a Si dangling bond (backed by two O and one Si) near the interface of SiO2 on Si(001) (model 2), 0.9 Å into the amorphous SiO2 from interface 1, total charge -1, reaction: Si-H → bare Si + H in a nearby bond | r2SCAN (remark: one path at one site in one model; the bonds that change differ from those named; the same calculation in HSE06 missed its lab check) | energy of the final state relative to the neutral passivated site alone and an electron at the conduction edge of Si: 2.82 eV